[GGA-PBEsol] Ba2ZnP2 (#72): highest zone-center phonon frequency of the computed cell = 271.6 cm-1